Computed values

formula; space group; theory; remark; result
potassium dititanate; C2/m, No. 12; TPSS; -; calculated minimum direct band gap 3.312 eV
PbCd2Se3 (lead cadmium selenide); C2/c, No. 15; PET-OMAD-S (machine-learned potential); -; atomic volume 24 Å³/atom
MgTi2TaO6 (magnesium titanium tantalum oxide); R3, No. 146; CHGNet 0.3.0 (machine-learned potential); without LO-TO splitting; highest phonon wavenumber at q = 0 (without LO–TO splitting) 475 cm⁻¹
CsMg3ZnPAs2; Pmm2, No. 25; r2SCAN; -; calculated minimum direct band gap 1.458 eV